Simulation summary

r2SCAN meta-GGA gives a SrCu3O4(111) slab (Cmmm) (O termination above Cu, O and SrCu) a shift of the outer O atoms toward the vacuum, relative to the slab midplane of -0.30 Å.

r2SCAN meta-GGA predicts that a ThAl3(0001) slab (P6_3/mmc) (ThAl3 termination above ThAl3) has a shift of the outer Th atoms toward the vacuum, relative to the slab midplane of -0.12 Å and a shift of the outer Al atoms toward the vacuum, relative to the slab midplane of 0.11 Å.

r2SCAN meta-GGA predicts that the (001) surface of ScCoGa2 (Cmcm) (ending in Ga over ScCo) has a shift of the outer Ga atoms toward the vacuum, relative to the slab midplane of -0.03 Å.

r2SCAN meta-GGA predicts that a NiCuSb2(0001) slab (P-3m1) (a half-occupied layer of Cu termination above Sb) has a shift of the outer Cu atoms toward the vacuum, relative to the slab midplane of -0.29 Å.

r2SCAN meta-GGA gives a LiRhGa2(110) slab (Fm-3m) (LiRhGa2 termination above LiRhGa2) a shift of the outer Li atoms toward the vacuum, relative to the slab midplane of 0.85 Å, a shift of the outer Rh atoms toward the vacuum, relative to the slab midplane of -0.11 Å and a shift of the outer Ga atoms toward the vacuum, relative to the slab midplane of 0.02 Å.

r²SCAN+rVV10 predicts that a BaSe(110) slab (Pm-3m) (BaSe termination above BaSe) has a shift of the outer Ba atoms toward the vacuum, relative to the slab midplane of -0.08 Å and a shift of the outer Se atoms toward the vacuum, relative to the slab midplane of -0.01 Å.

r2SCAN meta-GGA gives a hexagonal La(OH)3(10-11) slab (a half-occupied layer of H termination above O, a half-occupied layer of H and O) a shift of the outer H atoms toward the vacuum, relative to the slab midplane of 0.29 Å.

r2SCAN meta-GGA gives a Sr5Rh14B10(115) slab (Fmmm) (Sr termination above 3 B) a shift of the outer Sr atoms toward the vacuum, relative to the slab midplane of 0.20 Å.

r2SCAN meta-GGA gives the (010) surface of Na2Mn(NH2)4 (P21/c) (ending in half a plane of H over H, H, N, H, N, Na, H, Mn, N, NaH, H, N, H, H, N, H, NaH, N, Mn, H, Na, N, H, N, H, H, 2 H and H) a shift of the outer H atoms toward the vacuum, relative to the slab midplane of 0.26 Å.

r²SCAN+rVV10 gives the (010) surface of Rb2PuCl5 (Pnma) (ending in Rb over Cl) a shift of the outer Rb atoms toward the vacuum, relative to the slab midplane of -0.08 Å.

r²SCAN+rVV10 gives a Ba5LaS6(131) slab (C2/m) (S termination above Ba5LaS4) a shift of the outer S atoms toward the vacuum, relative to the slab midplane of -0.13 Å.

r²SCAN+rVV10 predicts that the (201) surface of Sc4Bi3Te (Cmmm) (ending in Sc4Bi3Te over Sc4Bi3Te) has a shift of the outer Sc atoms toward the vacuum, relative to the slab midplane of -0.22 Å, a shift of the outer Bi atoms toward the vacuum, relative to the slab midplane of 0.23 Å and a shift of the outer Te atoms toward the vacuum, relative to the slab midplane of 0.10 Å.

r2SCAN meta-GGA predicts that a L12 FeNi3(110) slab (a half-occupied layer of Ni termination above FeNi) has a shift of the outer Ni atoms toward the vacuum, relative to the slab midplane of -0.14 Å.

r2SCAN meta-GGA gives a Li3NdBi2(10-10) slab (P-3m1) (Li (out of LiBi) termination above Bi (out of LiBi) and LiNd) a shift of the outer Li atoms toward the vacuum, relative to the slab midplane of 0.02 Å.

r2SCAN meta-GGA predicts that a Ca2Pd2Ge(100) slab (Fdd2) (a half-occupied layer of Ge termination above CaPd) has a shift of the outer Ge atoms toward the vacuum, relative to the slab midplane of -0.37 Å.

r2SCAN meta-GGA predicts that a Hf2AlN(10-14) slab (R-3m) (Hf termination above AlN) has a shift of the outer Hf atoms toward the vacuum, relative to the slab midplane of -0.26 Å.